Simulation summary

We ran HSE06 on HfSi in Cmcm and found that its density of states within about 0.2 eV of the Fermi energy is 0.207 states/eV per atom and its average Fermi velocity is 5.764 10⁵ m/s. When Mo₃Ta₄ in I4/mmm is calculated with MS-PBEl, the density of states within about 0.2 eV of the Fermi energy is 0.792 states/eV per atom. We ran HISS on GaHfPt₂ in P6₃/mmc (-0.75% biaxial strain in the (11-20) plane) and found that its density of states within about 0.2 eV of the Fermi energy is 0.270 states/eV per atom, its energy difference ΔE with respect to the unstrained lattice is 2.051 meV/atom and its ⟨σ∥⟩ (tension positive) is -2.721 GPa. We ran optB88-vdW on GePd₅Sn in P4/mmm and found that its density of states within about 0.2 eV of the Fermi energy is 0.183 states/eV per atom. We ran HSE06 on AlGe₂InSr in P3m1 and found that its density of states within about 0.2 eV of the Fermi energy is 0.057 states/eV per atom. When As₂Ni₂Ti in P3̄m1 is calculated with vdW-DF-cx, the density of states within about 0.2 eV of the Fermi energy is 0.775 states/eV per atom. We ran LAK on CCuNb₂S₂ in P3m1 (at 2.5 GPa) and found that its density of states within about 0.2 eV of the Fermi energy is 0.234 states/eV per atom. When AgAuIn in P4/nmm is calculated with PBEsol, the density of states within about 0.2 eV of the Fermi energy is 0.334 states/eV per atom, the polarization-averaged intraband plasma energy is 7.915 eV, the bare in-plane plasma frequency ωp,ab is 8.365 eV, the ωp ∥ c is 6.925 eV, the bulk resistivity × MFP, directional mean is 9.346 10⁻¹⁶ Ω m² and the in-plane ρλ product is 8.329 10⁻¹⁶ Ω m². We ran LDA on CdSc₂Si₂ in P4/mbm and found that its density of states within about 0.2 eV of the Fermi energy is 0.354 states/eV per atom. When Ag₅CaSi in P4/mmm is calculated with SCAN, the density of states within about 0.2 eV of the Fermi energy is 0.311 states/eV per atom. We ran r²SCAN+rVV10 on ZnGaAl in F-43m and found that its density of states within about 0.2 eV of the Fermi energy is 0.278 states/eV per atom and its average Fermi velocity is 11.89 10⁵ m/s. We ran r2SCAN on Ga₆LaZn in P4/mmm and found that its density of states within about 0.2 eV of the Fermi energy is 0.309 states/eV per atom. We ran AM05 on Ti in P6/mmm (remark: doubtful: the average over energy may be far from the value at the Fermi level itself, and can even change the other way) and found that its density of states within about 0.2 eV of the Fermi energy is 1.002 states/eV per atom. We ran HSE06 on Al₃Ir₄W in P4/mmm (on the lattice of WCu4Al3) (remark: doubtful: it relaxed to a cell whose proportions differ from the given one's by over 8%) and found that its density of states within about 0.2 eV of the Fermi energy is 0.116 states/eV per atom. When CuGaZr in F4̄3m is calculated with HSE06, the density of states within about 0.2 eV of the Fermi energy is 0.066 states/eV per atom. We ran r2SCAN on CaPtGe in Imm2 and found that its density of states within about 0.2 eV of the Fermi energy is 0.339 states/eV per atom. When NbRu in Pmmn is calculated with WC, the density of states within about 0.2 eV of the Fermi energy is 1.317 states/eV per atom and the average Fermi velocity is 3.585 10⁵ m/s. When ZrV3C4 in Pm-3m is calculated with PBEsol, the density of states within about 0.2 eV of the Fermi energy is 0.543 states/eV per atom, the VRH shear modulus G is 195.5 GPa, the E_Hill is 477.4 GPa, the c11 is 598.4 GPa, the c12 is 128.8 GPa and the c44 is 172.9 GPa. We ran HSE06 on AlB2-type B₂Sc in P6/mmm (+1.6% biaxial strain in the (0001) plane) and found that its density of states within about 0.2 eV of the Fermi energy is 0.216 states/eV per atom, its average Fermi velocity is 7.439 10⁵ m/s, its energy difference ΔE with respect to the unstrained lattice is 8.756 meV/atom and its ⟨σ∥⟩ (tension positive) is 8.553 GPa. When Ca₂GaInN₂ in P4mm (at 9 GPa) is calculated with vdW-DF3-opt1, the density of states within about 0.2 eV of the Fermi energy is 0.136 states/eV per atom. We ran HSE06 on PtGaAgZn in P4mm and found that its density of states within about 0.2 eV of the Fermi energy is 0.280 states/eV per atom, its c11 is 173.0 GPa, its c12 is 26.73 GPa, its c13 is 69.83 GPa, its c33 is 108.4 GPa and its c44 is -19.47 GPa. We ran PBEsol on AgCuGa₄ in P4/mmm and found that its density of states within about 0.2 eV of the Fermi energy is 0.294 states/eV per atom. When CaAgZn2 in R3m is calculated with r2SCAN, the density of states within about 0.2 eV of the Fermi energy is 0.443 states/eV per atom, the average Fermi velocity is 7.775 10⁵ m/s, the polarization-averaged intraband plasma energy is 6.579 eV, the bare in-plane plasma frequency ωp,ab is 7.416 eV, the ωp ∥ c is 4.459 eV and the bulk resistivity × MFP, directional mean is 10.79 10⁻¹⁶ Ω m². We ran HSE06 on CaY₄ in I4/m and found that its density of states within about 0.2 eV of the Fermi energy is 1.566 states/eV per atom.